{"formula": "rhombohedral V3Cr4", "sg": "R3m", "case": "manganese incorporated on the vanadium sublattice (Mn(V)) (site 1 of 3), on 1 of 12 sublattice sites", "xc": "DFT-r2SCAN", "N(E) within ~0.4 eV of EF [states/eV per atom]": 0.716}
{"formula": "monoclinic NiPd5C2", "sg": "C2", "xc": "DFT-HSE06", "N(E) within ~0.4 eV of EF [states/eV per atom]": 0.303, "mixing energy relative to Ni3C and Pd3C in the R-3c structure [meV atom⁻¹]": 22.51}
{"formula": "tetragonal RuRh2Pt", "sg": "I-4m2", "xc": "DFT-PBEsol", "N(E) within ~0.4 eV of EF [states/eV per atom]": 1.223}
{"formula": "trigonal Ta5NbC6", "sg": "P-3m1", "case": "neutral boron interstitial defect (B(i)), 48-atom simulation cell", "xc": "DFT-PBEsol", "N(E) within ~0.4 eV of EF [states/eV per atom]": 0.304}
{"formula": "Ca2YAu3", "sg": "C2/m", "xc": "DFT-HSE06", "N(E) within ~0.4 eV of EF [states/eV per atom]": 0.525}
{"formula": "orthorhombic TaW4Mo3", "sg": "Pmmm", "xc": "DFT-PBEsol", "N(E) within ~0.4 eV of EF [states/eV per atom]": 0.458}
{"formula": "Hf2Zr3C2N3", "sg": "Cm", "case": "neutral N interstitial, 30-atom cell", "xc": "DFT-PBEsol", "N(E) within ~0.4 eV of EF [states/eV per atom]": 0.253}
{"formula": "hexagonal NbW4CrN6", "sg": "P-6m2", "xc": "DFT-PBEsol", "remark": "not the ground state", "N(E) within ~0.4 eV of EF [states/eV per atom]": 0.576, "spin polarization around the Fermi energy [%]": 7.21, "highest spin moment of any atom [Bohr magnetons]": 0.407}
{"formula": "tetragonal RuSn2", "sg": "I4/mcm", "case": "strontium incorporated on the ruthenium sublattice (Sr(Ru)), on 1 of 8 sublattice sites", "xc": "DFT-r2SCAN", "N(E) within ~0.4 eV of EF [states/eV per atom]": 0.476}
{"formula": "hexagonal V3S4 (trivanadium tetrasulfide)", "sg": "P6_3/m", "case": "boron incorporated on the sulfur sublattice (B(S)) (6-fold site), on 1 of 16 sublattice sites", "xc": "DFT-r2SCAN", "N(E) within ~0.4 eV of EF [states/eV per atom]": 0.544}
{"formula": "tetragonal Ir3CuAl4", "sg": "P4/mmm", "xc": "r2SCAN+D3(BJ)-ATM", "N(E) within ~0.4 eV of EF [states/eV per atom]": 0.184}
{"formula": "rhombohedral ZrTa2Ir2Ga2", "sg": "R-3m", "case": "neutral iridium antisite on the tantalum site (Ir(Ta)), 28-atom simulation cell", "xc": "DFT-r2SCAN", "N(E) within ~0.4 eV of EF [states/eV per atom]": 0.412}
{"formula": "tetragonal Ta2Ru5Co", "sg": "P4/mmm", "xc": "HSEsol", "N(E) within ~0.4 eV of EF [states/eV per atom]": 0.811}
{"formula": "triclinic AgHgF6", "sg": "P-1", "case": "neutral fluorine vacancy defect (v(F)) (site 2 of 3), 32-atom simulation cell", "xc": "DFT-PBEsol", "remark": "doubtful: the average over energy may be far from the value at the Fermi level itself, and can even change the other way", "N(E) within ~0.4 eV of EF [states/eV per atom]": 0.257}
{"formula": "orthorhombic La4Te7", "sg": "Cmm2", "xc": "r2SCAN+D3(BJ)-ATM", "N(E) within ~0.4 eV of EF [states/eV per atom]": 0.146}
{"formula": "tetragonal TaRu2RhAl2", "sg": "P4mm", "case": "neutral aluminum vacancy defect (v(Al)) (next to 5 Al, 4 Rh, 4 Ru and 1 Ta), 48-atom simulation cell", "xc": "DFT-r2SCAN", "N(E) within ~0.4 eV of EF [states/eV per atom]": 0.574}
{"formula": "rhombohedral BaZrP2", "sg": "R-3m", "case": "neutral lithium interstitial defect (Li(i)), 28-atom simulation cell", "xc": "DFT-HSE06", "remark": "doubtful: the average over energy may be far from the value at the Fermi level itself, and can even change the other way", "N(E) within ~0.4 eV of EF [states/eV per atom]": 0.132}
{"formula": "monoclinic Zr6AlC4", "sg": "P2_1/m", "case": "cadmium incorporated on the aluminum sublattice (Cd(Al)), on 1 of 4 sublattice sites", "xc": "DFT-r2SCAN", "N(E) within ~0.4 eV of EF [states/eV per atom]": 0.349}
{"formula": "trigonal TiMo3S2Te6", "sg": "P3m1", "xc": "DFT-HSE06", "N(E) within ~0.4 eV of EF [states/eV per atom]": 0.136}
{"formula": "tetragonal Sr2Cu3InGe4", "sg": "P-4m2", "xc": "DFT-HSE06", "N(E) within ~0.4 eV of EF [states/eV per atom]": 0.267}
{"formula": "tetragonal manganese mononitride", "case": "copper incorporated on the manganese sublattice (Cu(Mn)), on 1 of 16 sublattice sites", "xc": "DFT-r2SCAN", "N(E) within ~0.4 eV of EF [states/eV per atom]": 0.288, "spin polarization around the Fermi energy [%]": -1.52, "net spin magnetisation per cell [Bohr magnetons]": 4.547, "highest spin moment of any atom [Bohr magnetons]": 3.459}
{"formula": "tetragonal TiPt8", "sg": "I4/mmm", "xc": "MS-PBEl", "N(E) within ~0.4 eV of EF [states/eV per atom]": 0.827}
{"formula": "trigonal Pt3S2Se2Te2", "sg": "P3m1", "xc": "rev-vdW-DF2", "N(E) within ~0.4 eV of EF [states/eV per atom]": 0.332}
{"formula": "hexagonal Y5Ge3O", "sg": "P6_3/mcm", "xc": "DFT-PBEsol", "N(E) within ~0.4 eV of EF [states/eV per atom]": 0.408}
{"formula": "BaRuO3", "sg": "Imma", "xc": "DFT-PBEsol", "N(E) within ~0.4 eV of EF [states/eV per atom]": 0.611, "spin polarization around the Fermi energy [%]": 0.41}
{"formula": "hexagonal La5Sn3Cl", "sg": "P6_3/mcm", "case": "carbon incorporated on the chlorine sublattice (C(Cl)), on 1 of 4 sublattice sites", "xc": "vdW-DF3-opt1", "N(E) within ~0.4 eV of EF [states/eV per atom]": 0.758}
{"formula": "Sn4Bi2P", "sg": "R-3m", "case": "neutral Sn vacancy (3-fold site), 28-atom cell", "xc": "DFT-PBEsol", "N(E) within ~0.4 eV of EF [states/eV per atom]": 0.515}
{"formula": "trigonal Pt3TeS3Se2", "sg": "P3m1", "case": "phosphorus incorporated on the sulfur sublattice (P(S)) (site 1 of 3), on 1 of 12 sublattice sites", "xc": "HSE06+D3(BJ)", "remark": "doubtful: it relaxed to a cell whose proportions differ from the given one's by over 8%", "N(E) within ~0.4 eV of EF [states/eV per atom]": 0.107}
{"formula": "orthorhombic CaIrInGa2Al", "sg": "Pmma", "case": "zirconium incorporated on the calcium sublattice (Zr(Ca)), on 1 of 4 sublattice sites", "xc": "SOGGA", "N(E) within ~0.4 eV of EF [states/eV per atom]": 0.233}
{"formula": "orthorhombic Ti5Cu", "sg": "Cmmm", "case": "lithium incorporated on the copper sublattice (Li(Cu)), on 1 of 6 sublattice sites", "xc": "r2SCAN+rVV10", "N(E) within ~0.4 eV of EF [states/eV per atom]": 1.359}
{"formula": "orthorhombic RuCuO4", "sg": "Pnc2", "xc": "DFT-HSE06", "N(E) within ~0.4 eV of EF [states/eV per atom]": 0.321}
{"formula": "orthorhombic LaPd4Ga", "sg": "Cmmm", "xc": "DFT-r2SCAN", "N(E) within ~0.4 eV of EF [states/eV per atom]": 0.338}